First-principles data

Formula & Symmetry & Case & Method & Remark & Electron effective mass m* [m₀] \\
\hline
Mg3ZnSe2Te2 & R3m & - & HLE17 & - & 0.21 \\
C22H24Te4 & P-1 & - & r2SCAN+D3(BJ) & - & 3.90 \\
triclinic C$_{4}$H$_{5}$BrClN$_{3}$ & P$\bar{1}$ & - & r2SCAN+rVV10 & - & 3.72 \\
tetragonal SrGeS$_{2}$ & P4/mmm & - & PBEsol & - & 0.15 \\
tetragonal Sr$_{2}$Sn$_{2}$SeS$_{3}$ & I4/mmm & - & mTASK & - & 0.12 \\
orthorhombic CsRbCu$_{2}$SSe & Amm2 & - & r2SCAN & - & 0.40 \\
triclinic C$_{28}$H$_{12}$F$_{4}$N$_{4}$O$_{2}$S$_{2}$ & P$\bar{1}$ & under an applied pressure of 3 GPa & LDA & doubtful: the gap is so narrow that the bands may be inverted & 1.23 \\
BaSr2GaO4F & I4/mcm & - & r2SCAN & - & 0.41 \\
monoclinic TiSi$_{3}$O$_{8}$ & P2/m & +1.5% (001) biaxial strain & r2SCAN & doubtful & 1.22 \\
LuSiO & R-3m & +3.38% shear strain between [11-20] and [1-100] & r2SCAN-L & - & 0.29 \\
monoclinic La$_{2}$YCu$_{3}$O$_{6}$ & C2/m & - & r2SCAN & doubtful & 0.71 \\
rhombohedral ordered Mg$_{0.375}$Hg$_{0.625}$S & R3m & under an applied pressure of 2 GPa & PBEsol & - & 0.06 \\
orthorhombic Ba$_{2}$HfZrF$_{12}$ & C222 & - & PBEsol & doubtful & 8.25 \\
rhombohedral BeZn$_{3}$Te$_{3}$S & R3m & - & TASK & - & 0.28 \\
CaSnCd2O4 & P1 & - & r2SCAN & - & 0.75 \\
monoclinic YTeS & Cm & - & r2SCAN & doubtful & 0.58 \\
tetragonal NaCu$_{2}$VS$_{4}$ & P$\bar{4}$2m & +1.2% axial strain in the [110] direction & LDA & - & 2.51 \\
POF & P21 & +2.4% uniaxial strain along [001] & LDA & - & 1.32 \\
monoclinic GeClBr & C2/m & under an applied pressure of 2 GPa & GLLB-SC & - & 0.49 \\
LiNbO3-type zinc metastannate & R3c & uniaxially strained by +3.6% along [1$\bar{1}$00], zero transverse strain & HSE06 & - & 0.22 \\
C16H14IN3S2 & P1 & at 3 GPa & HSE06+D3(BJ) & - & 2.62 \\
orthorhombic germyl chloride & Cmc2$_{1}$ & - & LDA & - & 0.55 \\
monoclinic lead(II) pyrophosphate & C2/m & - & HSE06 & - & 0.65 \\
orthorhombic Pb$_{2}$Al$_{2}$O$_{5}$ & Immm & - & PBEsol & - & 0.68 \\